Simulation summary

r2SCAN0 predicts that MgZn5Se6 in P3m1 has a calculated smallest direct gap of 3.555 eV.